DFT results

Compound  Symmetry  expt.  Functional  B_0 [GPa]
cubic intermetallic AgCuNiAl  F-43m  -  PBEsol  154
fcc gold  -  bulk modulus 171.7 GPa (298 K, adiabatic, from single-crystal constants)  PBEsol  176